Q: What does v2-sregTM give for Cd2BaRb2S4 (space group C2/m, #12) (remark: doubtful)?
A: The hole mass (harmonic mean over directions) is 1.404 m_e.

Q: What does r2SCAN+D3(BJ) give for H5NCl2 (space group Imm2, #44) (shear strain of +5.4% between the [010] and [001] directions) (remark: doubtful)?
A: The hole mass (harmonic mean over directions) is 1.736 m_e.